Hf2NbN3 [P-3m1, no. 164] was studied in GGA-PBE, where its density of states N(E) averaged over approximately EF ± 0.2 eV equals 0.317 states/eV per atom.

Within r²SCAN, rock-salt AgCl [Fm-3m] (+3% uniaxial strain along [001]) is found to have a strain energy Es of 2.174 meV atom⁻¹ and an applied uniaxial stress (σ > 0 for tension) of 1.054 GPa.

Rb2EuBe2F8 [R-3m, no. 166] was studied in PBE+U, where its cell volume per atom equals 15.1 Å3/atom.

Within PET-OMat-S (machine-learned potential), CaPd2As2 [I4/mmm, no. 139] (-1.5% biaxial strain in the (001) plane) is found to have a strain energy Es of 3.059 meV atom⁻¹ and a mean in-plane stress σ∥ (positive = tensile) of -1.563 GPa.

Within MEAM (force field), L11 NiCu [R-3m] (at 4 GPa) is found to have a cell volume per atom of 11.1 Å3/atom.

Within r²SCAN, Nb3Mo3Co7 [R3m] (-2% uniaxial strain along [0001]) is found to have a cell volume per atom of 12.8 Å3/atom.

copper(II) aluminate spinel (on the lattice of CuGa2O4) was studied in HSE, where its calculated energy band gap equals 0.00 eV.

Within GGA-PBE, Pb2BiTaO6 [Amm2, no. 38] (+2.4% biaxial strain in the (001) plane) is found to have a maximum first-shell Ta–neighbour separation r_max of 1.953 angstrom and a perpendicular strain ε⊥ along the (001) normal of -4.493 %.

Within HSE03, an isolated sheet of ordered In0.5Ga0.5Se is found to have a calculated energy band gap of 2.40 eV.

Within DFT-LDA, ordered AlP0.25As0.25Sb0.5 [I-4, no. 82] is found to have a mass per unit volume of 3.839 g cm⁻³, an average nearest-neighbor distance of 2.454 angstrom, a cell parameter a of 5.839 angstrom, a cell parameter along the c axis of 11.60 angstrom and an average Al-site bond length (4 nearest neighbors) of 2.528 angstrom.

Within RPBE+D3, InB3P4 [P-43m] (remark: doubtful) is found to have a G_Hill of 75.14 GPa, a polycrystalline Young's modulus (Hill) of 186.2 GPa, an elastic tensor component C11 of 202.8 GPa, an elastic tensor component C12 of 77.12 GPa, an elastic tensor component C44 of 84.67 GPa and a ν_VRH of 0.239.

Within MACE-MPA-0 (machine-learned potential), Mo4InSe8 [F-43m, no. 216] is found to have a G_Hill of 32.15 GPa, a polycrystalline Young's modulus (Hill) of 84.34 GPa, an elastic tensor component C11 of 110.9 GPa, an elastic tensor component C12 of 56.44 GPa, an elastic tensor component C44 of 35.91 GPa and a ν_VRH of 0.312.